crystal, space group, experiment, functional, result
Ba2SrSeO6, Fm-3m, -, r2SCAN, calculated E_g^dir 3.40 eV
BaPt(SO4)2, C2/m, -, r2SCAN, calculated E_g^dir 2.28 eV; calculated fundamental gap including spin–orbit effects 2.22 eV
TcO3F, P2_1/c, -, r2SCAN+rVV10, calculated E_g^dir 2.97 eV
NiHf2S4, Cm, -, r2SCAN, calculated E_g^dir 0.29 eV; calculated fundamental gap including spin–orbit effects 0.28 eV
CoFeCrO4, Imma, -, r2SCAN+U, calculated E_g^dir 1.91 eV
Ga2TiO5, Cmcm, -, r2SCAN, calculated E_g^dir 3.48 eV
kuksite (Pb3Zn3(TeO6)(PO4)2), -, band gap = 4.9 eV (trigonal), r2SCAN, calculated E_g^dir 3.96 eV; calculated fundamental gap including spin–orbit effects 3.56 eV
Sr4Cr3O9, P1, -, r2SCAN+U, calculated E_g^dir 1.06 eV
P2S7, P-1, -, r2SCAN+rVV10, calculated E_g^dir 2.12 eV
Hg4BeSe5, I-4, -, r2SCAN+rVV10, calculated E_g^dir 0.12 eV; calculated fundamental gap including spin–orbit effects 0.00 eV
Na2PdH4, I4/mmm, -, r2SCAN, calculated E_g^dir 2.65 eV
SrSc2O4, Cmcm, -, r2SCAN, calculated E_g^dir 3.41 eV
PdSiS3, C2/m, -, r2SCAN+rVV10, calculated E_g^dir 1.63 eV
AlMoO(PO4)2, P4/ncc, -, r2SCAN+U, calculated E_g^dir 3.14 eV
antiperovskite Li3OBr, Pm-3m, -, r2SCAN, calculated E_g^dir 5.17 eV
Be(H2PO2)2, P4_12_12, -, r2SCAN+rVV10, calculated E_g^dir 6.43 eV